First-principles data

| Crystal | Symmetry | System | Theory | Remark | Result |
|---|---|---|---|---|---|
| BaCaTi₂O₆ | Pm | 8 GPa | PW91 | - | directional harmonic mean hole mass ⟨1/mh*⟩⁻¹ 1.192 m_0 |
| cadmium pyrovanadate | Fd3̄m | lattice parameters set to Cd₂Ta₂O₇ values | DFT (PBE) | doubtful | directional harmonic mean hole mass ⟨1/mh*⟩⁻¹ 0.964 m_0 |
| ordered Hf₀.₅Ti₀.₅O₂ | Pmn2₁ | 10 GPa | optB88-vdW | - | directional harmonic mean hole mass ⟨1/mh*⟩⁻¹ 1.924 m_0 |
| Mg₃HgSTe₃ | Pmm2 | uniaxial strain ε = -1% along [100] | LAK | - | directional harmonic mean hole mass ⟨1/mh*⟩⁻¹ 0.407 m_0 |
| Sn₃ZrS₄Se₄ | P3̄m1 | - | r²SCAN+D3(BJ) | - | directional harmonic mean hole mass ⟨1/mh*⟩⁻¹ 0.579 m_0 |
| vacancy-ordered double perovskite rubidium hexachlorotellurate | - | -2.4% (001) biaxial strain | DFT-LDA | - | directional harmonic mean hole mass ⟨1/mh*⟩⁻¹ 1.136 m_0; E(ε) − E(0) 4.994 meV per atom; average in-plane stress (tensile positive) -1.025 GPa |
| ordered Hf₀.₇₅Ti₀.₂₅S₂ | P4̄m2 | lattice parameters set to Hf₃ZrS₈ values | vdW-DF-C09 | - | directional harmonic mean hole mass ⟨1/mh*⟩⁻¹ 0.298 m_0 |
| scandium tantalate | I4̄m2 | - | DFT (PBEsol) | - | directional harmonic mean hole mass ⟨1/mh*⟩⁻¹ 1.754 m_0; arithmetic mean of the Voigt and Reuss shear moduli 55.52 GPa; aggregate Young's modulus Y (VRH) 150.8 GPa; C11 399.4 GPa; C12 102.1 GPa |
| PbCdSeTe | R3m | - | DFT-LDA | - | directional harmonic mean hole mass ⟨1/mh*⟩⁻¹ 0.727 m_0 |
| cubic perovskite strontium hafnate | - | - | DFT (PBEsol) | doubtful | directional harmonic mean hole mass ⟨1/mh*⟩⁻¹ 1.223 m_0 |
| HfSeS | P3̄m1 | +3% (0001) biaxial strain | optB88-vdW | - | directional harmonic mean hole mass ⟨1/mh*⟩⁻¹ 0.296 m_0; E(ε) − E(0) 19.90 meV per atom; average in-plane stress (tensile positive) 4.287 GPa |
| Mg4SnSiO8 | F-43m | -2.4% biaxial strain in the (001) plane | DFT (PBEsol) | doubtful | directional harmonic mean hole mass ⟨1/mh*⟩⁻¹ 2.886 m_0 |